According to PBEsol, Ba2SrMn2O8 (space group R-3m) (+1.5% biaxial strain in the (0001) plane, other dimensions held) has a magnetic moment of 0.31 Bohr magnetons per atom. According to PBEsol+SOC, CaRuNiO6 (space group P312) has a magnetic moment of 0.22 Bohr magnetons per atom. At the r2SCAN level, TiAu2 (space group I4/mmm) (+2.4% biaxial strain in the (100) plane, other dimensions held) shows a magnetic moment of 0.21 Bohr magnetons per atom. At the optB86b-vdW level, Ru2RhCo (space group P2/m) (on the lattice of Ru2RhPt) shows a magnetic moment of 0.23 Bohr magnetons per atom.